Simulation summary

SrCaIrRh$_{3}$ intermetallic in R3m by PET-OMAD-S (machine-learned potential) -> energy of mixing from Ca2IrRh3 and Sr2IrRh3 in the R-3m structure 8.946 meV/atom